Computed values

1. MnFe2Ir4Ni5 in Pmmm: PET-OMat-S (machine-learned potential) ΔE_f -0.1 eV atom⁻¹
2. Al8C3Sn3 in C2/m: PBEsol ΔE_f 0.2 eV atom⁻¹
3. TaO2Cl in P4/mmm: r2SCAN ΔE_f -2.5 eV atom⁻¹
4. Ir₄Eu₂Mg₁₇ in I-42m, tetragonal: PBE+U ΔE_f -0.2 eV atom⁻¹
5. Mo₂VHf in P2/m, monoclinic: SevenNet-l3i5 (machine-learned potential) ΔE_f 0.0 eV atom⁻¹
6. MgSiN₂ (magnesium silicon nitride) in P3m1, trigonal: vdW-DF-C09 ΔE_f -1.1 eV atom⁻¹
7. ordered In₀.₇₅Ga₀.₂₅Se in P3m1, trigonal: PBE+D3(BJ) ΔE_f -0.5 eV atom⁻¹
8. W2IrPt in Pmm2: PBEsol ΔE_f -0.3 eV atom⁻¹
9. BiSnSbTe₄ in R3m, rhombohedral: rVV10 ΔE_f -0.2 eV atom⁻¹
10. CuSbOS in R3m, rhombohedral: PBE ΔE_f -0.5 eV atom⁻¹
11. PbSnSr₂O₆ in Pmm2, orthorhombic: r2SCAN (remark: doubtful: it includes the strain energy of another functional's geometry) ΔE_f -2.1 eV atom⁻¹
12. ZrTi₂SrO₆ in R32, rhombohedral: PBE ΔE_f -2.9 eV atom⁻¹
13. Fe3CoPt2 in P3m1: PET-OMat-S (machine-learned potential) ΔE_f 0.0 eV atom⁻¹
14. paraelectric LiNbO3 in R-3c: WC ΔE_f -2.8 eV atom⁻¹; vs measured: LiNbO3 (hexagonal, R3c): formation enthalpy = -1365.2 kJ/mol (298 K)
15. RuFe₇ in P-6m2, hexagonal: PET-OMat-S (machine-learned potential) ΔE_f 0.1 eV atom⁻¹
16. IrRuPd₂Ge₂ in P-6m2, hexagonal: LDA (remark: doubtful: it includes the strain energy of another functional's geometry) ΔE_f -0.2 eV atom⁻¹
17. Ni₅Ti in F-43m, cubic: PBE (remark: doubtful: it includes the strain energy of another functional's geometry) ΔE_f -0.2 eV atom⁻¹
18. zinc-blende yttrium(III) nitride: PBEsol ΔE_f -1.6 eV atom⁻¹; vs measured: YN (Fm-3m): formation enthalpy = -71 kcal/mol (298 K)
19. CuPd₂Sb in P-6m2, hexagonal: PET-MAD-S 1.6 (machine-learned potential) ΔE_f -0.1 eV atom⁻¹
20. BiInPd₄Y₄ in P4/m, tetragonal: WC (remark: doubtful: it includes the strain energy of another functional's geometry) ΔE_f -0.9 eV atom⁻¹
21. ordered ZnSnSe₁.₅Te₁.₅ in Cm, monoclinic: r²SCAN+D3(BJ) (remark: doubtful: it includes the strain energy of another functional's geometry) ΔE_f -0.3 eV atom⁻¹
22. KI₃ (potassium triiodide) in I4/mmm, tetragonal: PBEsol+D3(BJ) (remark: doubtful: it includes the strain energy of another functional's geometry) ΔE_f -1.1 eV atom⁻¹; vs measured: KI3 (phase not stated): formation enthalpy = -0.83 eV/atom (298 K)
23. AgSbTe2 in P4/mmm: r²SCAN+rVV10 (remark: doubtful: it includes the strain energy of another functional's geometry) ΔE_f 0.0 eV atom⁻¹; vs measured: AgSbTe2 (Fm-3m): formation enthalpy = -0.115 eV/atom (298 K, EMF)
24. Cu₅MgS₃Se₃ in P3m1, trigonal: PET-MAD-S 1.6 (machine-learned potential) ΔE_f -0.4 eV atom⁻¹
25. SnNb₃Hf₃Sb in R3, rhombohedral: r2SCAN (remark: doubtful: it includes the strain energy of another functional's geometry) ΔE_f -0.3 eV atom⁻¹
26. Pb2NiMoO6 in I4/m: PBE+U ΔE_f -1.7 eV atom⁻¹
27. SnTiSrBaO₆ in P4mm, tetragonal: SevenNet-l3i5+D3(BJ) (machine-learned potential) ΔE_f -2.8 eV atom⁻¹
28. Ni₃ReLi₂O₈ in R-3m, rhombohedral: PBE+U ΔE_f -1.7 eV atom⁻¹
29. LiBSe₂ in P3m1, trigonal: PBEsol (remark: doubtful: it includes the strain energy of another functional's geometry) ΔE_f -0.3 eV atom⁻¹
30. Mn₂NCl in P-4m2, tetragonal: MACE-MPA-0 (machine-learned potential) ΔE_f -0.3 eV atom⁻¹
31. HfV₂CN₂ in I4/mmm, tetragonal: WC (remark: doubtful: it includes the strain energy of another functional's geometry) ΔE_f -1.0 eV atom⁻¹
32. BiKF₄ in Cmmm, orthorhombic: r2SCAN ΔE_f -2.7 eV atom⁻¹